Calculated properties

crystal & system & theory & remark & result \\
\hline
Al2O3/Al0.25Ga0.75N(0001) interface & Al atom (bonded to 3 N at 1.88 to 1.91 Å; 1.9 Å from the defect's centre; 6.0 Å into the Al0.25Ga0.75N from the interface at the Ga face (0001) of Al0.25Ga0.75N) at an N vacancy (charge 0; spin moment 1 μB; 6.1 Å into the Al0.25Ga0.75N from the interface at the N face (000-1) of Al0.25Ga0.75N) in a stack & PBEsol ΔSCF on HSE06 geometries & atoms' shifts narrowly missed their lab check; one small model of the interface; the glass has partly ordered; includes a move of the unpaired electrons, which photoemission may not show; the frozen core made Al's shifts 12% off in test molecules & Al 2p core-level shift due to final-state screening, measured from the interior average of the Al0.25Ga0.75N with the defect absent -0.51 eV \\
amorphous Al2O3 on amorphous SiO2 & Al atom (bonded to 4 O at 1.75 to 1.80 Å; 2.4 Å from the defect's centre; 4.2 Å into the amorphous Al2O3 from the interface) at an O vacancy (charge +2; 4.4 Å into the amorphous Al2O3 from the interface) in a stack & PBEsol ΔSCF on HSE06 geometries & atoms' shifts narrowly missed their lab check; one small model of the interface; includes a wider rearrangement of the stack; the frozen core made Al's shifts 12% off in test molecules & final-state contribution to the Al 2p core-level shift relative to the mean line inside defect-free amorphous Al2O3 -0.04 eV \\